First-principles data

Ge3SSeTe [No. 8], (010) surface plane, film 8.0 angstroms in thickness by GGA-PBEsol => CBM depth below vacuum 4.26 eV
intermetallic Ni2MnGa [No. 139], (100) surface plane, film 3.7 angstroms in thickness by GGA-PBEsol => workfunction 4.39 eV
ordered CrMo0.75W0.25N2 [No. 164] by PET-OMat-S (machine-learned potential) => G_VRH 185.4 GPa, Young's modulus (Voigt–Reuss–Hill average) 452.6 GPa, second-order elastic constant C11 412.3 GPa, second-order elastic constant C12 103.1 GPa, second-order elastic constant C13 219.8 GPa, second-order elastic constant C33 654.7 GPa
SnPbSeTe [No. 160], (11-20) surface plane, film 8.8 angstroms in thickness by TPSS => ionisation energy 4.52 eV
CsGeI3 [R3m], neutral I vacancy, 45-atom cell, from the pure elements by r²SCAN => ΔEf 2.46 eV
Ba2SrPt3Sb3 [R32] by GGA-PBEsol => longitudinal acoustic velocity (polycrystalline average) 3.341 km s⁻¹, polycrystalline shear wave velocity 1.632 km s⁻¹, Debye temperature (elastic) 179.8 K
Ni2AuSn [Cmcm], (001) surface, 4.3 Å film by GGA-PBEsol => avg. NN distance rNN 2.564 Å, slab thickness d between the centres of the outermost atoms 2.841 Å, minimum nearest-neighbour distance 2.550 Å
TiNbGe2 (titanium niobium germanide) [No. 65] by GGA-PBEsol => ΔHf -0.41 eV/atom
Sn2Si3 [C2/m], P substituting for Sn (next to 1 Si and 3 Sn), 1 in 12 by GGA-PBEsol => substitution energy E_sub -0.40 eV
ordered Ga0.4Al0.6P0.8As0.2 [No. 8] by GGA-PBE => calculated minimum direct band gap 1.943 eV
ordered W0.5Mo0.5N [No. 194] by LDA (remark: doubtful: the average over energy may be far from the value at the Fermi level itself, and can even change the other way) => density of states N(E) averaged over approximately EF ± 0.4 eV 0.387 states/eV per atom
MoWS4, sheet by HSE06@PBE => calculated VBM–CBM gap 2.34 eV
intermetallic RuRhAl2 [No. 123] by GGA-PBE (remark: doubtful) => density of states N(E) averaged over approximately EF ± 0.4 eV 0.398 states/eV per atom
WN (tungsten nitride) [No. 186] by GGA-PBEsol => density of states N(E) averaged over approximately EF ± 0.2 eV 0.672 states/eV per atom, mean Fermi speed 4.001 10⁵ m/s
wurtzite AlP by rSCAN => calculated minimum direct band gap 2.890 eV; vs experimental value: AlP (F-43m): smallest direct gap = 3.56 eV (300 K)
Si-II, (001) surface plane, film 6.6 angstroms in thickness by LDA => workfunction 4.47 eV; vs experimental value: Si (Fd-3m): work function = 4.85 eV (single crystal, (001) face, 2x1 reconstructed clean surface)
orthorhombic WP2, (010) surface plane, film 22.3 angstroms in thickness by GGA-PBEsol => workfunction 4.95 eV
intermetallic MnCuInAl [No. 99], (110) surface plane, film 4.2 angstroms in thickness by GGA-PBE => avg. NN distance rNN 2.585 Å, slab thickness d between the centres of the outermost atoms 2.502 Å, minimum nearest-neighbour distance 2.498 Å
BiPb2SbS6 [No. 12] by PET-MAD-S 1.6 (machine-learned potential) => ΔHf -0.33 eV/atom
Zn4Se3S [Cm] by LDA => mixing energy relative to ZnSe and ZnS in the P63mc structure 8.578 meV per atom
rutile-type PdF2 by LDA => density of states N(E) averaged over approximately EF ± 0.2 eV 0.765 states/eV per atom
HfNi2Si2 (hafnium nickel silicide) [No. 139], nickel-site gold (Au_Ni), site fraction 1/10 by GGA-PBEsol => unit-cell parameter a 3.735 Å, length of lattice vector c 9.716 Å, average distance from the dopant site to its 4 nearest neighbors 2.400 Å, per-atom volume change ΔV/V0 2.522 %
TiPtGe (titanium platinum germanide) [No. 119], neutral interstitial germanium (Ge_i), 24-atom supercell, +0.8% in-plane biaxial strain, (001)-oriented in the ordered crystal's frame by GGA-PBE => calculated width of the largest electronic gap close to EF 0.279 eV, calculated E_LUMO − E_HOMO 0.000 eV
intermetallic Zr4AlPb [No. 187] by SevenNet-0 (machine-learned potential) => K0 92 GPa
HgGeNAs [No. 156], (11-20) surface plane, film 5.8 angstroms in thickness by PBEsol+D3(BJ) (remark: doubtful: the gap is so narrow that the bands may be crossed or inverted) => calculated VBM–CBM gap 0.05 eV
AlV2C MAX phase, (10-10) surface plane, film 5.0 angstroms in thickness by r²SCAN => workfunction 4.32 eV
Zr2TiN3 [I4/mmm], Hf substituting for Zr, 1 in 10 by GGA-PBE => density of states N(E) averaged over approximately EF ± 0.4 eV 0.392 states/eV per atom
ScRuFe2O6 (scandium ruthenium iron oxide) [No. 146] by GGA-PBE (remark: doubtful) => highest spin moment of any atom 3.401 Bohr magnetons
δ-TiN, nitrogen-site phosphorus (P_N), site fraction 1/16 by GGA-PBE => density of states N(E) averaged over approximately EF ± 0.4 eV 0.434 states/eV per atom
ordered Mg0.5Zn0.5O, (110)-oriented film, approx. thickness: 8 Å, orientation: {100} (parent cubic basis), substitution: Sn for outermost Zn by HSE06@PBE => calculated minimum direct band gap 3.776 eV
intermetallic PdNiIn3 [No. 156], (11-20) surface plane, film 8.9 angstroms in thickness by revPBE => calculated VBM–CBM gap 0.00 eV
HfTaSi2 [R-3m], (11-20) surface, 3.7 Å film by GGA-PBE (remark: doubtful: it includes the strain energy of another functional's geometry) => surface formation energy 1.81 J m⁻²